DFT results

m-hafnium oxide, Pd incorporated on the Hf sublattice (Pd$_\text{Hf}$), net spin 1 μB at charge -1 and 0 μB at charge -2, in a metastable form at charge -1; DD-r2SCAN (remark: a lower electronic state was found; such values missed their lab check); vertical emission energy for radiative electron capture at charge state -1 2.35 eV; vertical defect-to-conduction-band transition energy, initial charge -2 5.16 eV
hydrogen interstitial (H_i) in a-In-Ga-Zn-O with In:Ga:Zn = 2:2:1, mean over sites; HISS (remark: a learned potential made the glass; leaves out levels buried in the valence band, so may be too shallow); occupied KS level of H measured from the conduction-band minimum, q = -1 -2.80 eV
Ni$_{5}$Al$_{3}$ in No. 65, 0.2 at.% excess Ni, with the a axis shorter than b; PBEsol + dilute-defect thermodynamics (remark: the same calculation in r2SCAN missed its lab check on diffusion in compounds); Q$_{eff}$ (Al vacancy, ∥ c, 300 °C), formation plus migration 2.61 eV; Q$_{eff}$ (Ni vacancy, ∥ c, 300 °C), formation plus migration 3.09 eV; total effective activation energy Q$_{c}$ for diffusion parallel to the c axis by the Al antisite/vacancy defect pair at 300 °C, sum of formation and migration terms 3.90 eV; apparent activation energy for diffusion parallel to c by the Ni interstitial mechanism at 300 °C, formation and migration energies combined 3.98 eV
non-crystalline In–Ga–Zn oxide with [In]:[Ga]:[Zn] = 1:1:4, O atom (bonded to 1 In and 3 Zn; 2.98 Å from the defect) at an O vacancy holding two H (charge +2; as one H on metal and a hydroxyl; the missing O was bonded to 4 Zn; nearest metals Zn at 2.0 Å, Zn at 2.3 Å, Zn at 2.3 Å, Zn at 2.3 Å and Zn at 3.5 Å); LAK on r2SCAN geometries (remark: such values missed their lab check; a learned potential made the glass); ¹⁷O quadrupolar coupling constant C_Q 2.55 MHz
diamond cubic Si in Fd-3m, C on Si's site next to N on Si's site, charge -1, C3v symmetry, local vibrational mode: the highest of 2, 2-fold degenerate; RPBE at r2SCAN's lattice; harmonic frequency calculated in the 64-atom host supercell with one k-point 777 cm-1
α-alumina in No. 167, C-O pair (C$_\text{Al}$–O$_\text{i}$), charge 0, spin 1/2, about C1 symmetry, nucleus: O with 1 C at 1.32 Å and 2 Al at 1.93 to 1.98 Å, 3.45 Å from the atom with the most spin; HSE06 (remark: this charge is never the stable one); ¹⁷O principal hyperfine coupling constant (smallest in magnitude) 0.36 MHz; intermediate-magnitude principal value of the ¹⁷O hyperfine tensor -0.39 MHz; largest-magnitude principal value of the ¹⁷O hyperfine tensor -18.9 MHz; core-polarization contribution to the ¹⁷O isotropic hyperfine coupling constant 4.69 MHz
peroxide defect (q = +2) formed by hole self-trapping in amorphous In-Ga oxide with In:Ga = 1:5, on atoms within a few Å of an O site at the top of the valence band, originally bonded to Ga at 1.77 Å, Ga at 1.81 Å; r2SCAN (remark: a learned potential made the glass; not checked against measurements, and a related check on crystals missed; one site in one model; the holes would rather be in the valence band); (+2/0) defect level below the bottom of the conduction band 1.75 eV; (+2/0) defect level above the top of the valence band -0.08 eV
amorphous SiO2 with 4.1 OH per nm², reaction O-H* + Ru(cymene)(chd) → O-Ru(cymene)(chd·H)* (Ru(cymene)(chd) = (1,3-cyclohexadiene)(p-cymene)ruthenium) at a full inhibitor layer of bis(dimethylamino)dimethylsilane (bound by SiMe2(NMe2)2 + H* → SiC4H12N* + C2H7N; 2.1 per nm²), 1.45 nm² cell; rev-vdW-DF2//r2SCAN+rVV10 (remark: not checked against measurements; an unconfirmed saddle; one patch of a glass that a learned potential made; the slab has a lower form); apparent activation energy relative to the separated reactants 1.13 eV; activation barrier from the adsorbed state 1.86 eV; change in transition-state energy on inhibition, inhibited minus uninhibited, most favourable site on each surface 1.60 eV